DFT results

| formula | symmetry | system | method | result |
|---|---|---|---|---|
| In7P6As | R3m, rhombohedral | - | LAK | directional harmonic mean hole mass ⟨1/mh*⟩⁻¹ 0.269 m₀ |
| Ti3Pt3Ge2Si | I-4m2, tetragonal | (001) biaxial strain, ε = +4.5% | DFT-PBE | directional harmonic mean hole mass ⟨1/mh*⟩⁻¹ 0.654 m₀; strain energy 38.50 meV atom⁻¹; average in-plane normal stress (+ tensile, − compressive) 7.755 GPa |